monoclinic HfO2 (P21/c), In on Hf's site, charge +1, spin 1, about C1 symmetry, nucleus: O with 3 Hf at 2.04 to 2.16 Å, 2.65 Å from the atom with the most spin by PBEsol on HSE06 geometries (remark: a lower, rearranged state exists) => isotropic ¹⁷O hyperfine coupling a -3.95 MHz, axial ¹⁷O hyperfine coupling b (A∥ = a + 2b) -9.12 MHz, quadrupole coupling eQVzz/h of ¹⁷O -1.79 MHz, net spin on the atom (in its Voronoi cell) 0.117 electrons
alpha-quartz silica, As<sub>Si</sub>–N<sub>O</sub> complex, charge -1, spin 1/2, about C1 symmetry, nucleus: O with 1 Si at 1.61 Å and 1 As at 1.80 Å, 1.8 Å from the atom with the most spin by PBEsol on HSE06 geometries (remark: this charge is never the stable one) => isotropic ¹⁷O hyperfine coupling a -63.9 MHz, axial ¹⁷O hyperfine coupling b (A∥ = a + 2b) -4.67 MHz, quadrupole coupling eQVzz/h of ¹⁷O -6.83 MHz, net spin on the atom (in its Voronoi cell) 0.034 electrons